We ran BEEF-vdW on Ni(Zn) (site 1 of 3) in Sr2Pt3Zn4In (C222) (1 out of 12) (remark: doubtful: it includes the strain energy of another functional's geometry) and found that its substitution energy is 0.97 eV. When Sn(Ti) (site 1 of 2) in Ti4BiN2S (P-6m2) (1 out of 16) is calculated with PET-OMAD-S (machine-learned potential), the substitution energy is 5.73 eV. When Cu(Zn) in MgCdZn2S4 (I-42m) (1 out of 8) is calculated with PBEsol+D3 (remark: doubtful: it includes the strain energy of another functional's geometry), the substitution energy is 1.92 eV. When As substituting for Ge (next to 2 Ge and 2 Sn) in SnGe (P-4m2) (1 in 16) is calculated with DFT-LDA (remark: doubtful), the substitution energy is 0.17 eV. When In substituting for Si (site 2 of 5) in SnSi5 (Cmc21) (1 in 30) is calculated with rev-vdW-DF2 (remark: doubtful: it includes the strain energy of another functional's geometry), the substitution energy is 0.78 eV. When Ir(Pd) in PdF4 (I41md) (1 out of 8) is calculated with HSE06 hybrid DFT (remark: doubtful: two programs disagree under PBEsol), the substitution energy is -1.26 eV. When As(P) in AgCuPS4 (I-4) (1 out of 5) is calculated with DFT (PBEsol), the substitution energy is 1.08 eV. We ran MACE-MPA-0 (machine-learned potential) on Cu(Pt) in VWRhPt (Pmmm) (1 out of 8) and found that its substitution energy is 1.54 eV. We ran PET-MAD-S 1.6 (machine-learned potential) on Ag(Ti) (site 2 of 3) in MgTi5Ni6 (C2/m) (1 out of 10) and found that its substitution energy is 0.37 eV. When Cd(In) (site 2 of 2) in In3GaAs2Sb2 (Amm2) (1 out of 12) is calculated with r2SCAN meta-GGA, the substitution energy is 0.76 eV. We ran r2SCAN meta-GGA on Ca(Mg) in chalcopyrite MgSnSb2 (1 out of 10) and found that its substitution energy is -0.47 eV. We ran HSE06 hybrid DFT on Pb(Cu) in CaScCuSe3 (Cmcm) (1 out of 6) (remark: doubtful: it includes the strain energy of another functional's geometry) and found that its substitution energy is 3.98 eV.